DFT results

We ran r2SCAN on Ni interstitial in a-Ni₆₀Nb₄₀ (relaxed from the largest voids, mean over sites) (remark: not checked against measurements; a learned potential made the glass; other atoms move most in some hops) and found that its transition-state solution energy for the easiest hop, relative to bulk nickel is 1.43 eV. We ran r2SCAN on Al interstitial in a-Cu₅₀Zr₅₀ (relaxed from the largest voids, mean over sites) (remark: not checked against measurements; a learned potential made the glass; other atoms move most in some hops) and found that its transition-state solution energy for the easiest hop, relative to bulk aluminum is 0.44 eV. We ran PBEsol on r2SCAN geometries on Si interstitial in a-Cu₅₀Ta₅₀ (relaxed from the largest voids, mean over sites) (remark: not checked against measurements; a learned potential made the glass; other atoms move most in some hops) and found that its transition-state solution energy for the easiest hop, relative to bulk silicon is 0.02 eV. When Rh interstitial in a-Ru₇₀Ta₃₀ (relaxed from the largest voids, mean over sites) is calculated with PBEsol on r2SCAN geometries (remark: not checked against measurements; a learned potential made the glass; other atoms move most in some hops), the transition-state solution energy for the easiest hop, relative to bulk rhodium is 1.53 eV. We ran RPBE on r2SCAN geometries on Ru interstitial in a-Ni₅₀Zr₅₀ (relaxed from the largest voids, mean over sites) (remark: not checked against measurements; a learned potential made the glass; other atoms move most in some hops; some hops don't start from their lowest state) and found that its transition-state solution energy for the easiest hop, relative to bulk ruthenium is 0.44 eV. When an extra Cu atom in amorphous Cu50Zr50 (relaxed from the largest voids, mean over sites) is calculated with RPBE on r2SCAN geometries (remark: not checked against measurements; a learned potential made the glass; other atoms move most in some hops), the transition-state solution energy for the easiest hop, relative to bulk copper is 0.73 eV.